Simulation summary

Formula; Symmetry; Case; Theory; Remark; Result
Sc4AsS2; #63; -; r2SCAN+rVV10; -; bulk modulus 100 GPa
(101) Sc2Ni3P4 surface; #64; without spin polarization; r2SCAN; -; surface energy 0.84 J/m2
Sc5S6; #12; -; PBEsol; -; formation energy -2.06 eV/atom
Fe3Co4Ga; Im-3m; -; r2SCAN; -; volume 11.5 Å³/atom
ordered ZnSe0.75S0.25; #160; -; r2SCAN+rVV10; -; volume 21.7 Å³/atom
Nb12InSn3; #47; -; r2SCAN; the magnetic order is undecided; net magnetic moment 0.14 μB/atom
Na2TeO3; #14; -; evGW0 from r2SCAN; -; least direct gap by evGW0 6.06 eV
Y3RhGa3; #63; -; r2SCAN; -; net magnetic moment 0.00 μB/atom
(100) CsUVO6 surface; #14; -; r2SCAN; -; adsorption energy of H on an anion -0.10 eV
Ti2NiB2; #65; -; r2SCAN; -; bulk modulus 213 GPa
Sn3GeO5; #4; iron-for-germanium substitution; the study of a defect (r2SCAN, against HSE06's band edges); -; defect's formation energy in mid-gap, under the growth that favours it 0.09 eV
Ba4CaTi5O15; #123; -; r2SCAN; -; calculated band gap 2.16 eV